Calculated properties

* In2TiF6 [C2/m]: PBEsol (remark: doubtful) lattice constant c 6.749 Å
* Al3PO7 [R3m]: AM05 calculated smallest direct gap 5.542 eV